We ran DFT (r2SCAN) on Si substituting for Cu at the (101)[010] symmetric tilt grain boundary in θ-CuAl2 (substituting for Cu 2.0 Å from the boundary plane, one solute atom per 0.92 nm²) (remark: not checked against measurements; a lower structure of the clean boundary exists) and found that its E$_{seg}$ relative to a substitutional site in bulk CuAl$_{2}$ (negative if bound) is 0.22 eV.